Calculated properties

GFN1-xTB (tight binding) gives AlB4N5 in R3m ((0001) plane strained biaxially by +0.5%) an energy relative to the unstrained cell of 0.751 meV/atom and a mean in-plane stress, positive in tension of 3.438 GPa.

PBEsol gives Hf2ZrRuN4 in P4mm a formation energy of -1.32 eV/atom.

LDA gives TiSi (titanium monosilicide) in P4/mmm a volume of 13.7 Å³/atom.

HSE06 predicts that Al4NP2Sb in P-4m2 (+1.6% biaxial strain in (110), no Poisson relaxation) has a calculated band gap of 0.77 eV.